Calculated properties

According to HSE06, the lanthanum-tantalum pair (LaHf–TaHf) in monoclinic hafnia (remark: the host may rearrange around La_Hf–Ta_Hf(+2); shallow levels aren't counted) has a maximum stable charge of 2 e. According to r2SCAN, titanium dissolved at low concentration in fct iron platinum (remark: it replaces Fe; with a chemical potential of -0.43 eV for the replaced atom) has a heat of solution with respect to the pure elemental solute of -2.22 eV. According to HSE06, the (010) surface of GdP5 [P21/m] (ending in GdP over P, from the bulk band edges) has an ionization potential (IP) of 4.6 eV. According to r2SCAN+U, the (221) facet of LaNiB3O7 [#67] (2 O termination above B) has a position of filled surface states above the valence band edge of 0.31 eV, an energy separation of unfilled surface states below the conduction-band bottom of 0.60 eV and a mean of the two principal surface stresses (tension positive) of 1.2 N/m. At the r2SCAN level, the (001) surface of CoZn13 [C2/m] (ending in Zn over 2 Zn) shows a vacuum work function of 4.2 eV. According to HSE06, the palladium vacancy (VPd) in palladium(II) selenide [#135] (Wyckoff position 8h (0.23, 0.36, 0)) (remark: further charges may be stable) has an ε(-1/-2) − Ev of 0.72 eV and an Ec − ε(-1/-2) of 0.20 eV. According to r2SCAN+rVV10 with HSE06 band edges, W on Ta's site in Ag3TaS4 [P-43m] (in the growth that favours it most) has an energy of formation for net charge +1 with the electron chemical potential at the VBM of 0.58 eV, an energy of formation for net charge 0 with the electron chemical potential at the VBM of 1.83 eV and an energy of formation for net charge -1 with the electron chemical potential at the VBM of 4.20 eV. At the r2SCAN level, the (001) facet of LaMoAsO [#129] (As termination above 2 Mo and, on the other side, La termination above 2 O) shows a mean surface energy γ of 1.36 J m⁻² and an azimuthally averaged mean surface stress (tensile > 0) of 0.1 N/m. According to DD-RSH-CAM, interstitial silicon (Si_i) in dibarium silicide [#62] (remark: further charges may be stable) has an ε(+2/+1) − Ev of 0.05 eV and an Ec − ε(+2/+1) of 0.13 eV. According to r2SCAN, the (110) facet of MgMo2Si2 [#127] (a half layer of Mg termination above Mo) has a surface energy σ of 2.3 J m⁻². At the HSE06 on a learned potential's paths level, aluminum diffusing interstitially in ordered In0.5Al0.5Sb [#115] (ion charge: 3, path: the easiest) shows a migration barrier of 0.77 eV. At the r2SCAN+rVV10 level, a statistically disordered mixed crystal of CuGa(Te1−xSex)2 (x = 0.104) [#122] shows an average volume per atom of 26 Å^3/atom. According to r2SCAN with HSE06 band edges, a substitutional praseodymium impurity at the lanthanum site (PrLa) in La2Cu2O2TeS [#99] (1b lattice site, (x, y, z) = (0.5, 0.5, 0.27), growth limit where this defect forms most easily) has a defect formation energy with EF halfway between the VBM and CBM of 0.07 eV. At the r2SCAN level, the (10-10) facet of niobium monocarbide [#194] (0.5 Nb (out of NbC) termination above C (out of NbC), Nb (out of NbC), Nb0.5C (out of NbC) and NbC) shows an outward shift δz of outer Nb atoms with respect to mid-slab of -0.31 Å. According to HSE06, a substitutional magnesium impurity at the terbium site (MgTb) in TbBi2O4Br [#123] (remark: further charges may be stable; 4f levels left out) has an ε(+1/-1) − Ev of 0.56 eV and an Ec − ε(+1/-1) of 1.71 eV. At the r2SCAN level, SrCo2As2 [#139] shows an average volume per atom of 18 Å^3/atom. According to r2SCAN, the (10-1) facet of Fe5O7 [#12] (FeO termination above O and, on the other side, FeO termination above FeO and O) has a mean surface energy γ of 1.31 J m⁻² and an azimuthally averaged mean surface stress (tensile > 0) of -0.7 N/m. According to r2SCAN with HSE06 band edges, a tin-on-zinc antisite (SnZn) in chalcopyrite zinc tin nitride (remark: further charges may be stable) has an ε(+2/+1) − Ev of 1.14 eV, an Ec − ε(+2/+1) of 0.03 eV and an Ec − ε(+1/0) of 0.01 eV. According to r2SCAN, ZnTi3N2 [P63/mmc] has a calculated energy gap of 0.0 eV. According to r2SCAN+rVV10, the (001) facet of LaCuSb2 [#129] (a half layer of Sb termination above La) has a surface energy σ of 1.1 J m⁻². At the r2SCAN+rVV10 with HSE06 band edges level, a substitutional oxygen impurity at the arsenic site (OAs) in ordered InAs0.875P0.125 [#216] (4a site, fractional coordinates 0, 0, 0, growth limit where the defect forms most readily) (remark: further charges may be stable) shows an energy of formation for net charge +1 with the electron chemical potential at the VBM of 1.15 eV and an energy of formation for net charge 0 with the electron chemical potential at the VBM of 1.68 eV. At the r2SCAN level, the (001) facet of triclinic copper(II) tungstate [#2] (O termination above CuO, from the bulk band edges) shows an electron affinity of 5.6 eV. According to r2SCAN, the (011) facet of CuRhSnS4 [#74] (a half layer of Sn termination above Cu, from the bulk band edges) has an electron affinity of 4.3 eV. At the r2SCAN level, the (001) facet of HfWSi [#62] (Hf termination above Si) shows a surface energy σ of 2.7 J m⁻².